Within HSE06 ΔSCF, a C atom (bonded to 3 Si at 1.79 to 1.80 Å; 2.0 Å from the defect's centre; 5.9 Å into the 4H-SiC from the interface at the C face (000-1) of 4H-SiC) at a Si vacancy (charge -2; spin moment 2 μB; 3.9 Å into the 4H-SiC from the interface at the C face (000-1) of 4H-SiC) in a stack of SiO2 on the {0001} faces of 4H-SiC (structural model 4) (remark: atoms' shifts narrowly missed their lab check; one small model of the interface; the mean of any spin-split line) is found to have a C 1s chemical shift relative to the same atom in the absence of the defect of -2.61 eV. Within a collision-limit estimate on PBE0-D3(BJ), the gas-phase reaction MoCl(NH2)4 → Mo(NH2)4 + Cl (remark: not checked against measurements) is found to have an upper limit of log10 k∞ (k∞ in s⁻¹) at 200 °C of -21.5, an upper limit of log10 k∞ (k∞ in s⁻¹) at 300 °C of -15.1 and an upper limit of log10 k∞ (k∞ in s⁻¹) at 400 °C of -10.5.